DFT results

1. (100)-oriented Ta$_{8}$Mo surface in I4/mmm, 14.7 Å thick: SG4 work function 3.74 eV
2. Mg3Pt3Zn2 in P63/mcm, Hg substituting for Zn, 1 in 8: PET-OMAD-S (machine-learned potential) substitution energy 0.79 eV
3. Na$_{3}$SmBr$_{6}$ in R$\bar{3}$: HSE06 net magnetic moment 0.50 μB/atom
4. RuRhZnSn in F$\bar{4}$3m, aluminum substituting for zinc, 1/8 substitution: HSE06 density of states within about 0.4 eV of the Fermi level 0.217 states/eV per atom